CoAgSn2 (space group P-3m1) by DFT (LDA) -> average volume per atom 18.4 Å³/atom
TaZr4TiN6 (space group P4mm) by DFT-PBEsol -> average volume per atom 11.2 Å³/atom